Compound; Space group; Case; Functional; Strain component in the direction normal to (11-20) [%]
LiZnC12; P6/mmm; -1.6% (11-20) biaxial strain; PBE; 0.259